DFT results

* bare W(110) slab, reaction Hf(OiPr)4 → C12H27HfO4* + H* (by C-H scission; Hf(OiPr)4 = tetraisopropoxohafnium) at a full inhibitor layer of aniline (bound by aniline → C6H6N* + ½ H2; 2.0 per nm²), 1.48 nm² supercell: rev-vdW-DF2//r²SCAN+rVV10 (remark: not checked against measurements; no path to this product was searched) reaction energy (from the separated reactants to the adsorbed products) -1.59 eV